LC-ωPBE-D3(BJ)/SMD//B3LYP-D4 run on Ge–Si bond oxidation in Ge(SiH3)(OH)2-SiH3 (SiGe model cluster) by aqueous HO2⁻, no further explicit waters, etchant at 1 mol/L, an alternative to the lowest path found, multistep oxidation (remark: this method missed its lab check; with so few waters the separated reactants lie too high, so the etchant seems too reactive; ωB97M-V's barriers for Ge and SiGe are far above those from measured etch rates) finished: ΔG‡ at 25 °C (maximum rise in G from the reactants or any prior minimum) = 40.6 kJ/mol